DFT results

| formula | system | method | remark | electric quadrupole coupling constant C_Q of the O-17 nucleus [MHz] |
|---|---|---|---|---|
| amorphous InGaZnO₄ | O atom (bonded to 1 In and 2 Ga; 3.14 Å from the defect) at an O vacancy holding one H (charge -1; as H on metal; the missing O was bonded to 2 In and 2 Zn; nearest metals In at 2.0 Å, Zn at 2.0 Å, In at 2.5 Å, Zn at 2.8 Å and Ga at 3.6 Å) | LAK on r2SCAN geometries | such values missed their lab check; a learned potential made the glass; it may ionize in a larger cell; metals trap two of the electrons, and in HSE06 such forms are almost never as stable as charge +1 | 4.27 |